Calculated properties

| formula | space group | theory | remark | formation enthalpy [eV atom⁻¹] |
|---|---|---|---|---|
| ordered Zr₀.₇₅Ti₀.₂₅As | P3m1, #156 | HSE06 | - | -1.27 |
| Hf₂FeIr₃ | Cmmm, #65 | PET-OMat-S (machine-learned potential) | - | -0.72 |
| V₃Cr₂C₂N₃ | R3m, #160 | GGA-PBEsol | - | -0.66 |
| BaPb₂Ta₂O₈ | R3m, #160 | LDA | doubtful: it includes the strain energy of another functional's geometry | -2.56 |
| Li2TcF6 | P-3m1 | vdW-DF3-opt2 | doubtful: it includes the strain energy of another functional's geometry | -2.40 |
| Sn3Pb3Se5Te | P3m1 | MS0 | doubtful: it includes the strain energy of another functional's geometry | -0.40 |
| Ga₅N₂P₂Sb | R3m, #160 | GGA-PBEsol | - | -0.09 |
| Pt₇Co | I4/mmm, #139 | r²SCAN | not the ground state | -0.07 |
| Rb₂LiHoF₆ | Fm-3m, #225 | GGA-PBEsol | - | -3.30 |
| Mo₂CoPt₂CuAl₂ | P-4m2, #115 | MACE-MPA-0 (machine-learned potential) | - | -0.19 |
| BiFe₂F₉ | P321, #150 | optB88-vdW | not the ground state; doubtful: it includes the strain energy of another functional's geometry | -2.48 |
| Mg2HgCdSe4 | P3 | MS0 | doubtful: it includes the strain energy of another functional's geometry | -0.90 |